First-principles data

DFT-PBEsol gives the (0001) surface of VCo3 (R-3m) (8.0 Å film) (remark: doubtful) an electron work function of 5.13 eV.
hybrid DFT (HSE06) predicts that the (0 1 0) facet of Ti2WCo3Ge3 (Amm2, #38) (film 10.5 angstroms in thickness) (remark: doubtful) has an electron work function of 3.85 eV.
r2SCAN+SOC predicts that the (1 1 0) facet of TiNbCN (I41md, #109) (film 6.1 angstroms in thickness) has an electron work function of 3.63 eV.
PBEsol+SOC gives the (100) surface of FePdP (P4/nmm) (10.8 Å film) (remark: doubtful) an electron work function of 4.99 eV.
hybrid DFT (HSE06) gives the (10-10) surface of Mg3IrCu2 (P-3m1) (7.6 Å film) an electron work function of 3.34 eV.
DFT-PBEsol gives the (10-10) facet of SrPd2Ga (P63/mmc, #194) (film 3.8 angstroms in thickness) an electron work function of 2.99 eV.
r2SCAN+SOC gives the (10-10) facet of RhAl6Ge2 (P-62m, #189) (film 11.6 angstroms in thickness) an electron work function of 3.83 eV.
PBEsol+SOC gives the (1 1 0) facet of CsCl-type GdCu (film 9.7 angstroms in thickness) an electron work function of 3.11 eV.
hybrid DFT (HSE06) predicts that the (0 0 1) facet of FeCu8 (I4/mmm, #139) (film 3.5 angstroms in thickness) (remark: not the ground state) has an electron work function of 4.36 eV.
DFT (r2SCAN) predicts that the (11-20) facet of Co3Zn (R-3m, #166) (film 3.8 angstroms in thickness) has an electron work function of 4.14 eV.
DFT (r2SCAN) gives the (0 0 1) facet of NiPt (I41/amd, #141) (film 5.7 angstroms in thickness) (remark: doubtful) an electron work function of 5.29 eV.
DFT (r2SCAN) gives a (001) film of Au2Ag8Zn (about 12 Å thick (on the ordered crystal's own axes), with Mg for the outermost Ag) an electron work function of 3.65 eV.
DFT (r2SCAN) gives the (100) surface of ZrTi2In5 (I4/mmm) (10.6 Å film) an electron work function of 4.14 eV.
DFT (LDA) gives the (11-20) facet of InSnSb (P3m1, #156) (film 10.7 angstroms in thickness) an electron work function of 4.35 eV.
optPBE-vdW gives a (100) surface slab of Mg4CuZn (thickness ≈ 13 Å) an electron work function of 3.61 eV.
DFT (LDA) gives the (0001) facet of Fe2Co2Al (R-3m, #166) (film 12.4 angstroms in thickness) an electron work function of 4.38 eV.